Calculations on Co at the Sc position (Co_Sc) in Al7ScN8 in Cm (an ordered alloy) with HSE yield a minimum Co–N interatomic distance in charge state -1 of 2.01 Å and an off-center displacement of Co (charge state -1) of 0.07 Å. With r²SCAN, we obtain for Co on Ga's site in wurtzite GaN in P63mc a minimum Co–N interatomic distance in charge state +2 of 1.81 Å, an off-center displacement of Co (charge state +2) of 0.02 Å, a minimum Co–N interatomic distance in charge state 0 of 1.94 Å, an off-center displacement of Co (charge state 0) of 0.01 Å, a minimum Co–N interatomic distance in charge state -1 of 1.99 Å and an off-center displacement of Co (charge state -1) of 0.00 Å.